monoclinic Al4Ga2S9 [#9] / r²SCAN / mass per unit volume: 2.71 g/cm³ / ΔE vs. competing phases: 6 meV/atom / cohesive energy: 4.21 eV/atom